Computed values

According to rev-vdW-DF2, the reaction Rh(hfac)(CO)2* → Rh(CF3C(O)CC(CF3)O)(CO)2* + H* on Rh(111) precovered with 11.4 Al per nm² (1.57 nm² cell, hfac: hexafluoroacetylacetonate) (remark: this method missed its lab check on clean surfaces' barriers; the surface itself rearranges; it may split as it lands; the layer has a lower arrangement that the search missed; the layer rearranges into a higher form than its reference, and a lower one may exist; the search may have missed a lower arrangement of the layer) has an intrinsic activation energy of the surface step, from the adsorbed reactant of 2.22 eV.
According to r2SCAN+rVV10//rev-vdW-DF2, *Ir(CH<sub>2</sub>CHCH<sub>2</sub>)(CO)<sub>3</sub> → *Ir(CH<sub>2</sub>CHCH)(CO)<sub>3</sub> + *H on CO*-precovered Ir(111), 5.6 CO* nm⁻² (1.61 nm² cell) (remark: the same calculation in rev-vdW-DF2 missed its lab check on clean surfaces' barriers; a bond is so stretched that an adsorbate may be little more than its pieces; a ligand is bound by another atom than usual; an adsorbed state may be short-lived; the barrier may be far too high, as the path may not begin at the reactant's lowest pose) has an intrinsic activation energy of the surface step, from the adsorbed reactant of 0.80 eV.